Calculated properties

Zr2Al (I4/mcm), on the lattice of Zr2Si by DFT-r2SCAN => average nearest-neighbor distance 2.761 Å, ⟨d⟩ from the Al site to its 10 NNs 2.810 Å
ZnPd5As (P4/mmm), on the lattice of MgPd5As by DFT-r2SCAN => average nearest-neighbor distance 2.589 Å, ⟨d⟩ from the Zn site to its 12 NNs 2.796 Å
AgCuSn (P-6m2), on the lattice of AgCuGa by DFT-r2SCAN => average nearest-neighbor distance 2.582 Å, ⟨d⟩ from the Sn site to its 3 NNs 2.469 Å
Ni2As (P4/nmm), on the lattice of Cu2As by DFT-r2SCAN => average nearest-neighbor distance 2.396 Å, average distance from the Ni site to the atoms in its nearest-neighbour shell 2.638 Å
Ga7P3As2Sb2 (R3m), +2.4% shear strain between [11-20] and [0001] by DFT-r2SCAN => average nearest-neighbor distance 2.431 Å, minimum first-shell coordination distance d_min of As 2.454 Å, longest As bond length in the first coordination shell 2.475 Å
wurtzite ZnO, +6.75% shear strain between [0001] and [1-100] by DFT-r2SCAN => average nearest-neighbor distance 1.975 Å, minimum first-shell coordination distance d_min of Zn 1.975 Å, longest Zn bond length in the first coordination shell 1.983 Å
Cs2TiBr4Cl2 (I4/mmm), on the lattice of Rb2TiBr4Cl2 by DFT-r2SCAN => average nearest-neighbor distance 2.713 Å, ⟨d⟩ from the Cs site to its 12 NNs 3.680 Å
Nb3RuCN3 (Pm), on the lattice of Mo3RuCN3 by DFT-r2SCAN => average nearest-neighbor distance 2.108 Å, ⟨d⟩ from the Nb site to its 6 NNs 2.188 Å
CuAg (P-6m2), on the lattice of PtAg by DFT-r2SCAN => average nearest-neighbor distance 2.788 Å, ⟨d⟩ from the Cu site to its 12 NNs 2.836 Å
IrAl3 (P2/c), on the lattice of AgAl3 by DFT-r2SCAN => average nearest-neighbor distance 2.714 Å, ⟨d⟩ from the Ir site to its 12 NNs 2.870 Å
AlBP2 (R3m), +2% uniaxial strain along [0001], other dimensions held by DFT-r2SCAN => average nearest-neighbor distance 2.100 Å, minimum first-shell coordination distance d_min of Al 2.274 Å, longest Al bond length in the first coordination shell 2.413 Å
Sr2Ag2AsPO8 (Amm2), +2% uniaxial strain along [010], other dimensions held by DFT-r2SCAN => average nearest-neighbor distance 1.846 Å, minimum first-shell coordination distance d_min of Ag 2.301 Å, longest Ag bond length in the first coordination shell 2.563 Å
In3Ga2Al2As7 (R3m), on the lattice of In3Ga2Al2P7 by DFT-r2SCAN => average nearest-neighbor distance 2.408 Å, ⟨d⟩ from the As site to its 4 NNs 2.452 Å
TaWZr2C4 (P2/m), on the lattice of TaWV2C4 by DFT-PBEsol => average nearest-neighbor distance 2.111 Å, ⟨d⟩ from the Zr site to its 6 NNs 2.170 Å
NaAlS2 (I-42d), on the lattice of AgAlS2 by DFT-r2SCAN => average nearest-neighbor distance 2.321 Å, ⟨d⟩ from the Na site to its 4 NNs 2.610 Å
Nb5Si (Cmmm), on the lattice of Nb5Ga by DFT-r2SCAN => average nearest-neighbor distance 2.797 Å, ⟨d⟩ from the Si site to its 14 NNs 2.995 Å
MgVO3 (Cmcm), +1.6% biaxial strain in the (100) plane, other dimensions held by DFT-HSE06 => average nearest-neighbor distance 1.833 Å, minimum first-shell coordination distance d_min of V 1.639 Å, longest V bond length in the first coordination shell 1.639 Å
K3NaMoWO8 (P3m1), +1% uniaxial strain along [11-20], other dimensions held by DFT-HSE06 (remark: doubtful: the cells may differ in a second way, such as a distortion that only some of them made, so their differences needn't come from the stated change) => average nearest-neighbor distance 2.001 Å, minimum first-shell coordination distance d_min of Mo 1.743 Å, longest Mo bond length in the first coordination shell 1.763 Å
NaBeAs (P63/mmc), on the lattice of NaBeSb by DFT-r2SCAN => average nearest-neighbor distance 2.713 Å, ⟨d⟩ from the As site to its 3 NNs 2.401 Å
TaW2B6 (R-3m), -1.5% uniaxial strain along [11-20], other dimensions held by DFT-r2SCAN => average nearest-neighbor distance 1.928 Å, minimum first-shell coordination distance d_min of W 2.312 Å, longest W bond length in the first coordination shell 2.492 Å
Sr2CaGaN3 (P4/mmm), +5.4% shear strain between [110] and [001] by DFT-r2SCAN => average nearest-neighbor distance 2.161 Å, minimum first-shell coordination distance d_min of Sr 2.394 Å, longest Sr bond length in the first coordination shell 2.693 Å
Ta2Zr2VN5 (P-6m2), on the lattice of Ta2Nb2VN5 by DFT-r2SCAN => average nearest-neighbor distance 2.170 Å, ⟨d⟩ from the Zr site to its 6 NNs 2.257 Å
Y3Bi5O4 (C2), on the lattice of Y3Sc5O4 by DFT-r2SCAN => average nearest-neighbor distance 2.240 Å, ⟨d⟩ from the Bi site to its 3 NNs 2.586 Å
Ti5MoCo4 (P4/mmm), +1.5% biaxial strain in the (110) plane, other dimensions held by DFT-r2SCAN => average nearest-neighbor distance 2.588 Å, minimum first-shell coordination distance d_min of Co 2.542 Å, longest Co bond length in the first coordination shell 3.170 Å